formula & symmetry & case & functional & remark & result \\
\hline
reaction Ru(Cp)* → Ru(cyclo[CCHCHCHCH])* + H* on Ru(0001) precovered with 3.9 O per nm² & - & 1.02 nm² surface supercell & harmonic transition-state theory on rev-vdW-DF2 & this method missed its lab check on clean surfaces' barriers; an adsorbate's ring lies on the surface, and has nearly left its metal & log10 of the backward rate constant in s⁻¹ (300 °C, per site at unit coverages) 9.4 \\
4H-SiC & - & point defect Al$_{Si}$, 4H polytype, charge 0, spin 1/2, on the hexagonal site of Si, about C1 symmetry, nucleus: C with 4 Si at 1.89 to 1.90 Å, 6.25 Å from the atom with the most spin & r2SCAN on HSE06 geometries & the cell is far too small for this state; sensitive to the k-mesh; rough, as it's sensitive to the k-mesh; in a test radical the isotropic part was over 25% off the all-electron value & isotropic ¹³C hyperfine coupling a 5.88 MHz; axial ¹³C hyperfine coupling b (A∥ = a + 2b) 4.38 MHz \\
diamond cubic Si & Fd-3m, no. 227 & In$_{Si}$–Cr$_{i}$, charge +1, spin 2, about Cs symmetry, nucleus: In with 4 Si at 2.45 to 2.68 Å and 1 Cr at 2.61 Å, part of the defect, 2.61 Å from the atom with the most spin & DD-PBE0 on HSE06 geometries & - & net spin on the atom (in its Voronoi cell) -0.014 electrons \\
surface reaction CH$_{2}$CH* → CH$_{2}$* + CH* on θ-phase CuAl$_{2}$(101) (Al/Cu termination) & - & - & RPBE//rev-vdW-DF2 & the barrier may be too low, as DFT didn't follow the whole path & activation barrier from the adsorbed reactant 1.46 eV \\
Ta4N5 & I4/m & B trapped at a vacancy of Ta, B next to 3 N & r²SCAN & - & Bader charge of B 2.15 e; Bader volume of B 2.3 Å³ \\
O vacancy complexed with NH near the m-HfO$_{2}$(001)/a-SiO$_{2}$ heterointerface & - & located in the monoclinic-phase HfO$_{2}$, 0.2 Å off interface #1 & TASK & one site in one model; involves a charge at which the stack's own anions bond to each other; the same calculation in HSE06 missed its lab check & transition level above valence band of monoclinic HfO2 (+2/0) 0.26 eV \\
bare Ni(111) surface & - & reaction H2O → OH* + H* (dissociative adsorption), surface cell area 0.83 nm² & transition-state theory on RPBE//r2SCAN+rVV10 & r2SCAN+rVV10 missed its lab check on barriers & log10 of the rate of crossing the barrier in s⁻¹ (from the gas at 1 Torr, per free site, 100 °C) -8.9; log10 of the rate of crossing the barrier in s⁻¹ (from the gas at 1 Torr, per free site, 200 °C) -6.4; log10 of the rate of crossing the barrier in s⁻¹ (from the gas at 1 Torr, per free site, 300 °C) -4.8; log10 of the rate of crossing the barrier in s⁻¹ (from the gas at 1 Torr, per free site, 400 °C) -3.6 \\
ordered AlSb$_{0.5}$As$_{0.5}$ & P-4m2, no. 115 & point defect Be$_{Al}$, ordered alloy & DD-RSH-CAM & this method missed its lab check & highest stable charge 0.00 e; lowest stable charge -1 e \\